- Hg₆Si₂O₇ (C2/m): DFT-PBEsol distance from mercury to the closest atom in its first coordination shell 2.149 Å, first-shell Hg bond distance (max.) 2.158 Å
- Hg₂CdTe₃ (C2): DFT-PBE distance from mercury to the closest atom in its first coordination shell 2.729 Å, first-shell Hg bond distance (max.) 2.735 Å
- Ba₂Pd₇Hg₃O₁₄ (C2/m): DFT-PBE distance from mercury to the closest atom in its first coordination shell 2.037 Å, first-shell Hg bond distance (max.) 2.418 Å
- Mg₂CdHgTe₄ (Cm): DFT-PBE distance from mercury to the closest atom in its first coordination shell 2.875 Å, first-shell Hg bond distance (max.) 2.887 Å
- Hg₄Zn₄S₅Se₃ (Cm): DFT-PBEsol distance from mercury to the closest atom in its first coordination shell 2.523 Å, first-shell Hg bond distance (max.) 2.644 Å
- Hg₅SeTe₄ (Cm): DFT-PBEsol distance from mercury to the closest atom in its first coordination shell 2.666 Å, first-shell Hg bond distance (max.) 2.828 Å